hydrogenated amorphous silicon carbide (SiC:H) with 42% H (modelled as Si40C44H60), reaction Si-C + H2S → Si-SH + H-C of one molecule with one Si-C bond, at one 1.9 Å bond picked for a low transition state, with the attacked Si bonded to 4 C, and the leaving C to 4 Si at angles of 86°, 121° and 122° to the bond | r2SCAN on r2SCAN+rVV10 geometries (remark: not checked against measurements; the glass is a bond-switching model) | energy of the pre-reaction complex relative to the gas-phase molecule and the bare glass: 0.66 eV
amorphous WO3, reaction W-O + H2S → W-SH + H-O of one molecule with one W-O bond, at one 1.81 Å bond picked as typical, with the attacked W bonded to 4 O, and the leaving O to 2 W at an angle of 124° to the bond | PBE0-D3(BJ) on r2SCAN+rVV10 geometries (remark: not checked against measurements; a learned potential made the glass; its cells are open ones, with large voids; the search is unsure in glasses with a metal) | energy of the pre-reaction complex relative to the gas-phase molecule and the bare glass: -0.54 eV